When CdZn<sub>3</sub>Sn<sub>2</sub>O<sub>8</sub> in R-3m, rhombohedral is calculated with PET-OMAD-S (machine-learned potential), the elastic constant C44 is 40.43 GPa, the Poisson's ratio (Hill average) is 0.372, the longitudinal speed of sound in a polycrystal is 5.622 km/s, the transverse speed of sound in a polycrystal is 2.536 km/s and the elastic Debye temperature is 370.9 K.